PbFCl-type CaHBr(001)/cubic Si(100) heterojunction
functional: r2SCAN+rVV10 with HSE06 band edges
valence band step from Si to CaHBr: -1.71 eV
conduction band step from Si to CaHBr: 2.33 eV

orthorhombic Ag₂BaSnSe₄(100)/tetragonal Si₃Ge(112) [diamond structure (110)] heterojunction
functional: r2SCAN+rVV10 with HSE06 band edges
valence band step from Si₃Ge to Ag₂BaSnSe₄: 0.165 eV
conduction band step from Si₃Ge to Ag₂BaSnSe₄: 0.213 eV

I4/mmm Ba4As2O(001) on Fm-3m MgS(100), fit 2
functional: r2SCAN+rVV10 with HSE06 band edges
valence band step from MgS to Ba₄As₂O: 1.75 eV
conduction band step from MgS to Ba₄As₂O: -0.951 eV

orthorhombic In₄Se₃(010)/rock-salt LiF(100) heterojunction
functional: r2SCAN+rVV10 with HSE06 band edges
valence band step from LiF to In₄Se₃: 4.99 eV
conduction band step from LiF to In₄Se₃: -6.24 eV

P3221 SiO2(01-11) on P3121 GaAsO4(01-12)
functional: r2SCAN+rVV10 with HSE06 band edges
valence band step from GaAsO₄ to SiO₂: 0.118 eV
conduction band step from GaAsO₄ to SiO₂: 2.67 eV

rhombohedral MgTiO₃(10-14)/tetragonal CuGaS₂(110) heterojunction
functional: r2SCAN+rVV10 with HSE06 band edges
valence band step from CuGaS₂ to MgTiO₃: -3.17 eV
conduction band step from CuGaS₂ to MgTiO₃: -0.0848 eV

wurtzite-stannite Cu₂ZnSiS₄(110)/hexagonal AlN(10-10) heterojunction
functional: r2SCAN+rVV10 with HSE06 band edges
valence band step from AlN to Cu₂ZnSiS₄: 1.13 eV
conduction band step from AlN to Cu₂ZnSiS₄: -1.82 eV

PbFCl-type CaHBr(001)/rock-salt MgO(100) heterojunction
functional: r2SCAN+rVV10 with HSE06 band edges
valence band step from MgO to CaHBr: -1.22 eV
conduction band step from MgO to CaHBr: -2.76 eV

tetragonal MgF₂(100)/cubic TlBr(110) heterojunction
functional: r2SCAN+rVV10 with HSE06 band edges
valence band step from TlBr to MgF₂: -5.48 eV
conduction band step from TlBr to MgF₂: 2.30 eV

hexagonal MoS₂(0001)/tetragonal CuInS₂(101) heterojunction
functional: r2SCAN+rVV10 with HSE06 band edges
valence band step from CuInS₂ to MoS₂: -0.00112 eV
conduction band step from CuInS₂ to MoS₂: 0.257 eV

orthorhombic AlTaO₄(010)/tetragonal SnO₂(110) heterojunction
functional: r2SCAN+rVV10 with HSE06 band edges
valence band step from SnO₂ to AlTaO₄: 1.87 eV
conduction band step from SnO₂ to AlTaO₄: 4.00 eV

rhombohedral NaInSe₂(10-14)/stannite Cu₂CdSnTe₄(101) heterojunction
functional: r2SCAN+rVV10 with HSE06 band edges
valence band step from Cu₂CdSnTe₄ to NaInSe₂: -0.935 eV
conduction band step from Cu₂CdSnTe₄ to NaInSe₂: 0.334 eV